Simulation summary

Q: What does DFT (r2SCAN) give for ScAg2SbS4 (P2/m)?
A: The density is 5.215 g/cm³, the mean distance to the nearest neighbour is 2.675 Å, the lattice constant a is 6.651 Å, the lattice constant b is 3.850 Å, the lattice constant c is 6.765 Å and the β of the conventional cell is 110.2 °.

Q: What does DFT (r2SCAN) give for Zr4Ni (I4/mmm)?
A: The density is 6.906 g/cm³, the mean distance to the nearest neighbour is 2.931 Å, the lattice constant a is 3.222 Å, the lattice constant c is 19.62 Å and the mean distance from the Zr site to its first shell of neighbours is 3.196 Å.

Q: What does DFT (r2SCAN) give for Fe2MnPd (Fm-3m)?
A: The density is 8.444 g/cm³, the mean distance to the nearest neighbour is 2.593 Å, the lattice constant a is 5.989 Å and the mean distance from the Pd site to its 8 nearest neighbours is 2.593 Å.

Task: estimate the DFT (PBEsol) result for SnTe2 (I4/mcm).
Answer: density 6.795 g/cm³, mean distance to the nearest neighbour 2.966 Å, lattice constant a 6.839 Å, lattice constant c 7.814 Å and mean distance from the Sn site to its 8 nearest neighbours 3.269 Å

Q: What does r2SCAN+D3(BJ) give for C2H4N2Te2 (P21/c)?
A: The density is 3.239 g/cm³, the mean distance to the nearest neighbour is 1.250 Å, the lattice constant a is 4.382 Å, the lattice constant b is 8.926 Å, the lattice constant c is 8.581 Å and the β of the conventional cell is 108.1 °.

Task: estimate the r2SCAN+rVV10 result for AuZnI3 (C2/m) (remark: doubtful: the cell's symmetry or starting geometry may have kept it from a lower structure).
Answer: density 6.024 g/cm³, mean distance to the nearest neighbour 2.591 Å, lattice constant a 14.62 Å, lattice constant b 10.80 Å, lattice constant c 4.649 Å and β of the conventional cell 105.1 °

Q: What does DFT (r2SCAN) give for LaNi4Si (Cmmm)?
A: The density is 7.876 g/cm³, the mean distance to the nearest neighbour is 2.461 Å, the lattice constant a is 5.213 Å, the lattice constant b is 8.206 Å, the lattice constant c is 3.960 Å and the mean distance from the Si site to its 8 nearest neighbours is 2.398 Å.

Task: estimate the r2SCAN+D3(BJ) result for CuGaSTe (R3m).
Answer: density 5.766 g/cm³, mean distance to the nearest neighbour 2.411 Å, lattice constant a 3.929 Å, lattice constant c 18.93 Å and mean distance from the Cu site to its 4 nearest neighbours 2.338 Å

Task: estimate the HSE06+D3 result for C7H4Br2O (P2_1).
Answer: density 2.267 g/cm³, mean distance to the nearest neighbour 1.274 Å, lattice constant a 4.009 Å, lattice constant b 15.02 Å, lattice constant c 6.423 Å and β of the conventional cell 90.58 °

Task: estimate the DFT (PBEsol) result for NiAuAgSn2 (P3m1).
Answer: density 10.55 g/cm³, mean distance to the nearest neighbour 2.670 Å, lattice constant a 4.411 Å, lattice constant c 5.617 Å and mean distance from the Ni site to its 11 nearest neighbours 2.824 Å

Q: What does DFT (PBEsol) give for CoPd4Zn (P4/mmm)?
A: The density is 11.15 g/cm³, the mean distance to the nearest neighbour is 2.587 Å, the lattice constant a is 2.756 Å, the lattice constant c is 10.79 Å and the mean distance from the Pd site to its 12 nearest neighbours is 2.709 Å.

Task: estimate the r2SCAN+D3(BJ) result for TiReS4 (P-3m1).
Answer: density 5.415 g/cm³, mean distance to the nearest neighbour 2.405 Å, lattice constant a 3.290 Å, lattice constant c 23.71 Å and mean distance from the Ti site to its 6 nearest neighbours 2.422 Å

Task: estimate the DFT (PBEsol) result for In2SnGeTe4 (P1).
Answer: density 6.713 g/cm³, mean distance to the nearest neighbour 3.021 Å, lattice constant a 8.643 Å, lattice constant b 8.655 Å and lattice constant c 11.48 Å

Task: estimate the DFT (r2SCAN) result for Mg2ZrGeN4 (P2/m).
Answer: density 5.280 g/cm³, mean distance to the nearest neighbour 2.147 Å, lattice constant a 5.364 Å, lattice constant b 3.088 Å, lattice constant c 5.426 Å and β of the conventional cell 110.0 °

Q: What does DFT (PBEsol) give for ordered Hg0.25Zn0.75Te (I-42m)?
A: The density is 6.396 g/cm³, the mean distance to the nearest neighbour is 2.650 Å, the lattice constant a is 6.179 Å, the lattice constant c is 12.34 Å and the mean distance from the Hg site to its 4 nearest neighbours is 2.802 Å.

Task: estimate the DFT (r2SCAN) result for Pd7Ge (Fm-3m) (+1.2% biaxial strain in the (001) plane).
Answer: density 11.35 g/cm³, mean distance to the nearest neighbour 2.751 Å, shortest distance from Ge to its first shell of neighbours 2.751 Å, longest distance from Ge to its first shell of neighbours 2.794 Å and strain normal to the (001) plane -1.940 %

Task: estimate the hybrid DFT (HSE06) result for Ca2UCdO6 (Fm-3m).
Answer: density 5.807 g/cm³, mean distance to the nearest neighbour 2.241 Å, lattice constant a 8.445 Å and mean distance from the Ca site to its 12 nearest neighbours 2.987 Å

Task: estimate the DFT (PBEsol) result for TiMnIrPt (Pmmm).
Answer: density 14.70 g/cm³, mean distance to the nearest neighbour 2.661 Å, lattice constant a 3.687 Å, lattice constant b 3.838 Å, lattice constant c 3.913 Å and mean distance from the Ir site to its 12 nearest neighbours 2.697 Å

Task: estimate the DFT (r2SCAN) result for MgSn3C4N8 (R-3m).
Answer: density 3.814 g/cm³, mean distance to the nearest neighbour 1.529 Å, lattice constant a 7.439 Å, lattice constant c 14.73 Å and mean distance from the Sn site to its 6 nearest neighbours 2.560 Å

Task: estimate the DFT (r2SCAN) result for In2NP (P3m1).
Answer: density 5.607 g/cm³, mean distance to the nearest neighbour 2.295 Å, lattice constant a 3.855 Å, lattice constant c 12.64 Å and mean distance from the P site to its first shell of neighbours 3.222 Å

Task: estimate the rVV10 result for C6H14Cl2N2O2Zn (P-1) (at 6 GPa).
Answer: density 2.082 g/cm³, mean distance to the nearest neighbour 1.217 Å, shortest distance from Zn to its first shell of neighbours 2.023 Å, longest distance from Zn to its first shell of neighbours 2.226 Å and change in volume -19.98 %

Task: estimate the r2SCAN+rVV10 result for Ga2STe2 (R-3m).
Answer: density 5.790 g/cm³, mean distance to the nearest neighbour 2.692 Å, lattice constant a 3.801 Å, lattice constant c 29.34 Å and mean distance from the Ga site to its 6 nearest neighbours 2.697 Å

Task: estimate the DFT (r2SCAN) result for CaGa2Te4 (Cccm).
Answer: density 5.117 g/cm³, mean distance to the nearest neighbour 2.740 Å, lattice constant a 6.761 Å, lattice constant b 11.49 Å, lattice constant c 11.53 Å and mean distance from the Ca site to its 8 nearest neighbours 3.413 Å

Task: estimate the DFT (PBEsol) result for HgSe (I4/mmm).
Answer: density 10.07 g/cm³, mean distance to the nearest neighbour 2.803 Å, lattice constant a 3.965 Å, lattice constant c 11.72 Å and mean distance from the Hg site to its 6 nearest neighbours 2.852 Å
Experiment gives HgSe (F-43m) a density of 8.25 g/cm³ (300 K).